SnHfSe2Te2 (Pm, monoclinic) by SCAN => D(E) averaged from about 0.4 eV below to about 0.4 eV above E_F 0.275 states/eV per atom
Pb3Sr (R-3m, rhombohedral) by r2SCAN => D(E) averaged from about 0.4 eV below to about 0.4 eV above E_F 0.469 states/eV per atom
Pb6Sn3Si5 (R3m, rhombohedral) by r2SCAN => D(E) averaged from about 0.4 eV below to about 0.4 eV above E_F 0.211 states/eV per atom
Al5Co2 (P63/mmc, hexagonal), -0.8% biaxial strain in the (11-20) plane by r2SCAN => D(E) averaged from about 0.4 eV below to about 0.4 eV above E_F 0.254 states/eV per atom, strain energy E_s 1.622 meV atom⁻¹, ⟨σ_∥⟩ (tension positive) -2.396 GPa
Al6RhIrW4 (P-3m1, trigonal), on the lattice of Nb4IrRhAl6 by r2SCAN => D(E) averaged from about 0.4 eV below to about 0.4 eV above E_F 0.401 states/eV per atom
C10H6Br2AgI4N2 (P-1), at 1 GPa by PBEsol+D3(BJ) (remark: doubtful: the average over energy may be far from the value at the Fermi level itself, and can even change the other way) => D(E) averaged from about 0.4 eV below to about 0.4 eV above E_F 0.114 states/eV per atom
Pt2Co9Fe (P3m1, trigonal) by HSE06 (remark: doubtful: the cells may be in different spin or electronic states, so their differences needn't come from the stated change) => D(E) averaged from about 0.4 eV below to about 0.4 eV above E_F 0.352 states/eV per atom, spin polarization P close to the Fermi level -35.98 %, largest atomic spin magnetic moment 3.118 μ_B
Pd3Ag6Sn2Bi (P3m1) by PBEsol => D(E) averaged from about 0.4 eV below to about 0.4 eV above E_F 0.314 states/eV per atom
Ga4RhRu5Mn2 (Cm, monoclinic), +2% biaxial strain in the (010) plane by PBEsol (remark: not the ground state) => D(E) averaged from about 0.4 eV below to about 0.4 eV above E_F 0.639 states/eV per atom, spin polarization P close to the Fermi level 26.03 %, largest atomic spin magnetic moment 2.821 μ_B, strain energy E_s 11.46 meV atom⁻¹, ⟨σ_∥⟩ (tension positive) 6.880 GPa
PtVSe2Te2 (Cm, monoclinic), spins parallel by r2SCAN+D3(BJ) => D(E) averaged from about 0.4 eV below to about 0.4 eV above E_F 0.333 states/eV per atom, spin polarization P close to the Fermi level 33.08 %, largest atomic spin magnetic moment 1.200 μ_B
BiAgPdBaSb (Pma2, orthorhombic), at 3 GPa by r2SCAN => D(E) averaged from about 0.4 eV below to about 0.4 eV above E_F 0.375 states/eV per atom
NbGeC2 (P3m1, trigonal), -1% biaxial strain in the (0001) plane by r2SCAN => D(E) averaged from about 0.4 eV below to about 0.4 eV above E_F 0.311 states/eV per atom, strain energy E_s 3.369 meV atom⁻¹, ⟨σ_∥⟩ (tension positive) -3.929 GPa